Sr₂PtPd₃ (R3̄m), neutral missing palladium atom (v_{Pd}), 24-site supercell | r²SCAN | average outward displacement of the defect's nearest neighbors 0.011 Å | maximum host-atom displacement Δr_max 0.043 Å
In₃Ga₂As₂Sb₃ (Imm2), neutral missing arsenic atom (v_{As}) (next to 4 Ga), 30-site supercell | r²SCAN | average outward displacement of the defect's nearest neighbors 0.106 Å | maximum host-atom displacement Δr_max 0.736 Å
Hf₂Nb₄CN₅ (P3m1), neutral nitrogen-on-carbon antisite (N_{C}), 48-site supercell | r²SCAN | average outward displacement of the defect's nearest neighbors 0.013 Å | maximum host-atom displacement Δr_max 0.027 Å
Ti₄Fe₅Al (P4/mmm), neutral missing iron atom (v_{Fe}) (next to 6 Fe and 8 Ti), 40-site supercell | r²SCAN (remark: doubtful: a label or description may not fit the structure that was computed) | average outward displacement of the defect's nearest neighbors -0.008 Å
Sc3InAl2N6 (Cm), neutral In-on-Al antisite (5-fold site), 36-atom cell | r²SCAN | average outward displacement of the defect's nearest neighbors 0.127 Å | maximum host-atom displacement Δr_max 0.151 Å
ZrMn₂B₂ (I4/mmm), neutral missing zirconium atom (v_{Zr}), 25-site supercell | r²SCAN | average outward displacement of the defect's nearest neighbors 0.005 Å | maximum host-atom displacement Δr_max 0.063 Å
PdCuAsO (P4/nmm), neutral missing palladium atom (v_{Pd}), 32-site supercell | r²SCAN | average outward displacement of the defect's nearest neighbors -0.329 Å | maximum host-atom displacement Δr_max 0.711 Å
TiPtS₂Se₂ (Pm), neutral selenium-on-platinum antisite (Se_{Pt}), 24-site supercell | r2SCAN+rVV10 | average outward displacement of the defect's nearest neighbors 0.076 Å | maximum host-atom displacement Δr_max 0.185 Å
Ti4TaV3Si8 (Pmm2), neutral Ti vacancy (site 3 of 4), 32-atom cell | r²SCAN | average outward displacement of the defect's nearest neighbors -0.026 Å | maximum host-atom displacement Δr_max 0.110 Å
Ni₆Sb (P4/mmm), neutral missing nickel atom (v_{Ni}) (site 2 of 3), 28-site supercell | r²SCAN | average outward displacement of the defect's nearest neighbors -0.039 Å | maximum host-atom displacement Δr_max 0.052 Å
Pb₅CdSe₃Te₃ (P1), neutral missing lead atom (v_{Pb}) (next to 1 Se and 5 Te), 24-site supercell | GGA-PBEsol | average outward displacement of the defect's nearest neighbors -0.053 Å | maximum host-atom displacement Δr_max 0.551 Å
Ir₃InB (Pm3̄m), neutral missing indium atom (v_{In}), 40-site supercell | r²SCAN | average outward displacement of the defect's nearest neighbors 0.015 Å | maximum host-atom displacement Δr_max 0.026 Å
TiTaMo₂ (P4/mmm), neutral molybdenum-on-tantalum antisite (Mo_{Ta}), 32-site supercell | r²SCAN | average outward displacement of the defect's nearest neighbors -0.041 Å | maximum host-atom displacement Δr_max 0.041 Å
Sc₂Rh₃Ga (P3̄m1), neutral missing scandium atom (v_{Sc}) (site 1 of 3), 36-site supercell | r²SCAN | average outward displacement of the defect's nearest neighbors 0.030 Å | maximum host-atom displacement Δr_max 0.109 Å
Hf₃Pd₁₂Ag (P4/mmm), neutral silver-on-hafnium antisite (Ag_{Hf}) (site 1 of 2), 32-site supercell | r²SCAN | average outward displacement of the defect's nearest neighbors 0.022 Å | maximum host-atom displacement Δr_max 0.088 Å
CoMoP₂ (P6₃/mmc), neutral cobalt-on-phosphorus antisite (Co_{P}), 32-site supercell | r²SCAN | average outward displacement of the defect's nearest neighbors 0.131 Å | maximum host-atom displacement Δr_max 0.220 Å
CaMnNiP2 (I-4m2), neutral Mn vacancy, 25-atom cell | GGA-PBEsol | average outward displacement of the defect's nearest neighbors -0.013 Å | maximum host-atom displacement Δr_max 0.051 Å
zinc germanate (Zn₂GeO₄) (R3̄), neutral missing germanium atom (v_{Ge}), 42-site supercell | r²SCAN | average outward displacement of the defect's nearest neighbors -0.252 Å | maximum host-atom displacement Δr_max 1.602 Å
YSc₄AlN₆ (Pmm2), neutral missing nitrogen atom (v_{N}) (site 2 of 6), 48-site supercell | r²SCAN | average outward displacement of the defect's nearest neighbors 0.070 Å | maximum host-atom displacement Δr_max 0.163 Å
Ba₂Ag₆As₅ (I4/mmm), neutral missing arsenic atom (v_{As}) (site 1 of 3), 26-site supercell | r²SCAN | average outward displacement of the defect's nearest neighbors -0.214 Å | maximum host-atom displacement Δr_max 0.217 Å
Co6NiGe4 (P3m1), neutral Co vacancy (site 5 of 6), 33-atom cell | GGA-PBEsol | average outward displacement of the defect's nearest neighbors -0.073 Å | maximum host-atom displacement Δr_max 0.206 Å
Nb₂WCo₉ (P4/mmm), neutral tungsten-on-cobalt antisite (W_{Co}) (site 1 of 4), 48-site supercell | r²SCAN | average outward displacement of the defect's nearest neighbors 0.059 Å | maximum host-atom displacement Δr_max 0.083 Å
MoIr₂Co (I4/mmm), neutral iridium-on-molybdenum antisite (Ir_{Mo}), 32-site supercell | r²SCAN | average outward displacement of the defect's nearest neighbors -0.001 Å | maximum host-atom displacement Δr_max 0.016 Å
Sr₃NbFe₂O₉ (P3̄m1), neutral missing strontium atom (v_{Sr}) (site 1 of 2), 45-site supercell | r²SCAN | average outward displacement of the defect's nearest neighbors 0.081 Å | maximum host-atom displacement Δr_max 0.094 Å